First-principles data

When Sn-doped stepped Ir(211) (one dopant atom on the Ir site 2.2 Å below the surface) is calculated with rev-vdW-DF2 (remark: this method missed its lab check on pure metals), the ΔE_sub for host + α-Sn(s) → Sn-substituted host + Ir(s) is 0.42 eV and the E_seg (vs. equivalent site 4.6 Å deep, negative when this site is preferred) is -0.42 eV.
We ran PBEsol on Ge on Si's site next to a vacancy of Si in NiSi2 in Fm-3m (in the lowest form on its migration path) (remark: not checked against measurements) and found that its relaxation volume is -7.8 Å³.
We ran transition-state theory on HSE06-D3(BJ)//r2SCAN+rVV10 on the reaction Mo(cht)(CO)3 → Mo(cht)(CO)2* + CO (Mo(cht)(CO)3 = tricarbonyl(cycloheptatriene)molybdenum) at a full inhibitor layer of ethanol (bound by EtOH + OH* → C2H5O* + H2O; 5.4 per nm²) on amorphous Al₂O₃ with 7.2 OH/nm² (1.11 nm² cell, gas at 10 Pa) (remark: not checked against measurements; from a constrained structure, not a true saddle; one patch of a glass that a learned potential made; the final products' energy is unknown; the slab has a lower form; with estimated vibrations) and found that its log10 of the net turnover frequency in s⁻¹ at 150 °C, neglecting competing reactions is -59.2, its log10 of the net turnover frequency in s⁻¹ at 250 °C, neglecting competing reactions is -48.4 and its log10 of the net turnover frequency in s⁻¹ at 350 °C, neglecting competing reactions is -40.9.
When the etch reaction HfF4(s) + pyridine(g) → HfF4(py)(g) (py = pyridine) of bulk solid HfF₄ in C2/c is calculated with rev-vdW-DF2//r2SCAN+rVV10 (remark: only r2SCAN+rVV10 has a lab check's verdict), the overall reaction energy per removed atom is 0.92 eV.